{"formula": "GeSb4Se7", "sg": "P-3m1", "xc": "rev-vdW-DF2", "bulk modulus [GPa]": 41}
{"formula": "In3Al3P4As2", "sg": "P3m1", "xc": "DFT (r2SCAN)", "theoretical band gap [eV]": 1.4}
{"formula": "MnAgIn2Te4", "sg": "I-42m", "case": "(001) biaxial strain, ε = +3%", "xc": "HSEsol", "total magnetic moment per atom [μB per atom]": 0.5}
{"formula": "Cd3Zn8", "sg": "C2/m", "xc": "hybrid DFT (HSE06)", "V/N [Å3/atom]": 18}
{"formula": "LaYSc2O6", "sg": "P4/mmm", "xc": "SCAN", "remark": "doubtful: it includes the strain energy of another functional's geometry", "E_form [eV per atom]": -3.6}
{"formula": "CsMnFeO6", "sg": "P-31m", "case": "same cell size and shape as CsMnOsO6", "xc": "BEEF-vdW", "remark": "doubtful", "total magnetic moment per atom [μB per atom]": 0.4}
{"formula": "SrC6", "sg": "Pm-3m", "case": "same cell size and shape as SrB6", "xc": "DFT (r2SCAN)", "theoretical band gap [eV]": 0.0, "experiment": "unstrained SrC6 (P63/mmc): band gap = 0 eV (a metal, no gap)"}
{"formula": "Sc4N2Se3", "sg": "C2/m", "xc": "DFT-PBEsol", "E_form [eV per atom]": -1.8}